Calculated properties

Within HSE06 (relaxed in HSE06), one N atom replacing one O atom in a-InGaZnO4 (oxygen site, original nearest neighbors: Ga 1.81 Å, Zn 2.00 Å, In 2.10 Å) (remark: a learned potential made the glass; not checked against measurements, and a related check on crystals missed; one site in one model) is found to have an energy of reaction of ½N2 with the oxygen vacancy of charge 0 to give a filled site of charge -1 (Fermi level at the bottom of the conduction band, negative if energetically favourable) of 0.68 eV and an energy of reaction of ½N2 with the oxygen vacancy of charge +2 to give a filled site of charge -1 (Fermi level at the bottom of the conduction band, negative if energetically favourable) of 0.58 eV.
Within r²SCAN+rVV10, tetrakis(ethylmethylamido)hafnium adsorbed on a full inhibitor layer of butylphosphonic acid (bound by BuPO3H2 + OH* → PC4H10O3* + H2O; 3.4 per nm²), less one molecule per cell, on amorphous SiO2 with 4.1 OH per nm² (1.45 nm² cell) (remark: one patch of a glass that a learned potential made; the slab has a lower form) is found to have a closest N···H contact, N of the molecule to H of the surface of 1.65 Å, a minimum interatomic distance between Hf of the adsorbed molecule and O of the inhibitor layer of 2.26 Å, a height of the precursor Hf atom above the topmost heavy atom of the undisturbed layer of -2.9 Å and a net molecular charge in the adsorbed state (Bader partitioning) of 0.09 e.